{"compound": "cyclo[CH2CHCHCHCHCH] adsorbed on Ir(111)", "method": "rev-vdW-DF2", "nearest-neighbour C_ads–Ir_surf distance [Å]": 2.14, "maximum C-C bond length within the adsorbate [Å]": 1.51}